Computed values

Q: What does r2SCAN+rVV10 give for CsPuSeS [R3m]?
A: The N_v at room temperature is 2.7e+19 per cm³, the energy offset ΔE to the next same-spin valence band is 0.48 eV and the magnitude of the VBM offset between spin channels is 1.78 eV.

Task: estimate the r2SCAN result for GaMnZr [Imma].
Answer: μ_Zr -0.64 Bohr magnetons, μ_Mn 3.47 Bohr magnetons and μ_Ga -0.04 Bohr magnetons

Task: estimate the r2SCAN+rVV10 result for AlGaK2Te4 [I-4].
Answer: V/N 35.1 Å^3/atom

Task: estimate the r2SCAN+rVV10 result for C42H24N4 [P-1].
Answer: splitting of the top two valence bands 0.51 eV

Q: What does r2SCAN give for Na2CrF8 [C2/m]?
A: The m_e* is 15.00 m_0.

Q: What does r2SCAN+rVV10 give for CuAl2(SeO3)4 [P21/c]?
A: The electron DOS effective mass is 11 m_0, the effective density of states at the conduction band edge at room temperature is 8.9e+20 per cm³, the splitting between the lowest CB and the next like-spin CB is 0.17 eV, the density-of-states mass m_d* for holes is 15 m_0, the N_v at room temperature is 1.5e+21 per cm³ and the energy offset ΔE to the next same-spin valence band is 0.09 eV.

Q: What does r2SCAN+rVV10 shifted to the HSE06 gap give for Pm2NdK3Te6 [C2/m] (remark: 4f levels left out)?
A: The computed absorption edge offset above E_g is 0.80 eV, the photon energy at which the direct absorption coefficient reaches 10 μm⁻¹ is 2.79 eV, the direct absorption coefficient at 589 nm is 0.00 per μm and the photovoltaic efficiency limit of a 0.5 μm film from direct optical transitions is 6.2 %.

Q: What does HSE06 give for CuMn5P4O16 [P21]?
A: The computed energy gap is 2.06 eV.

Task: estimate the r2SCAN result for Ti2CoGa2 [I41/amd].
Answer: electronic density of states at the Fermi level N(E_F) 0.48 per eV per atom

Q: What does r2SCAN give for AuNaO [I4/mmm]?
A: The electron effective mass in the ab plane is 0.53 m_0 and the electron mass parallel to the c-axis is 0.67 m_0.

Task: estimate the r2SCAN + spin-orbit coupling result for RbCsAt2O6 [Pm].
Answer: spin splitting ΔE_VB 330 meV, spin-splitting parameter α of the valence band 1.8 eV Å, spin splitting of the conduction band 640 meV and linear spin-splitting coefficient of the conduction band 3.1 eV Å

Task: estimate the r2SCAN result for Mo6V3Ta2 [C2/m].
Answer: plasma energy ħω_p 5.13 eV, root-mean-square Fermi velocity 5.09 ×10⁵ m/s, resistivity–mean free path product (ρλ) 10.5 ×10⁻¹⁶ Ω m², ħω_p,min 4.45 eV, largest principal plasma frequency 6.17 eV and ρλ along the most favorable axis 7.51 ×10⁻¹⁶ Ω m²

Q: What does r2SCAN give for SnAu8Cu2 [C2/m]?
A: The electric field gradient V_zz at Cu is 0.47 ×10²¹ V/m², the electric field gradient asymmetry η at the copper nucleus is 0.60, the size of the Cu NMR quadrupolar coupling C_Q is 2.52 MHz, the highest pure quadrupole resonance frequency of copper is 1.33 MHz, the electric field gradient V_zz at Sn is -8.56 ×10²¹ V/m² and the electric field gradient asymmetry η at the tin nucleus is 0.10.

Q: What does r2SCAN+rVV10 give for C9H15F6N3O3PRe [P21]?
A: The 2p orbital population per F atom (occupied states) is 5.6 and the mean energy of the filled fluorine 2p states measured from the valence band edge is -5.18 eV.

Task: estimate the r2SCAN result for W3TeO12 [P1].
Answer: formation energy from the elements -1.95 eV/atom

Task: estimate the r2SCAN result for CaLaCuAl [F-43m].
Answer: mean Bader atomic volume of calcium 14.8 Å^3, mean Bader atomic volume of lanthanum 25.8 Å^3, mean Bader atomic volume of copper 27.1 Å^3 and mean Bader atomic volume of aluminum 33.7 Å^3